PaCI$_3$ (C2/m)
functional: r2SCAN+rVV10
average volume per atom: 32.8 Å³/atom

TaVNi2Sn2 (P63/mmc)
functional: r2SCAN meta-GGA
formation energy: -0.15 eV/atom